{"formula": "Ga2SeS", "sg": "C2/m", "case": "sheet, 1 layer", "xc": "LDA", "reciprocal of the direction-averaged inverse hole effective mass [m₀]": 2.877}
{"formula": "Al₂SbBi", "sg": "Pm, No. 6", "case": "neutral vacant antimony site (site 1 of 3), simulation box of 24 atoms", "xc": "PBEsol", "mean outward displacement of first-shell atoms from the defect site [Å]": -0.302, "max. displacement of host atoms [Å]": 0.857}
{"formula": "PdNi", "sg": "R3̄m, No. 166", "case": "(101̄0) surface, 5.4 Å thick film", "xc": "PW91", "total magnetic moment per atom [Bohr magnetons per atom]": 0.56}
{"formula": "Pb₂CdS₂Se", "sg": "P3̄m1, No. 164", "case": "neutral vacant sulfur site, simulation box of 24 atoms", "xc": "PBEsol", "mean outward displacement of first-shell atoms from the defect site [Å]": -0.004, "max. displacement of host atoms [Å]": 0.185}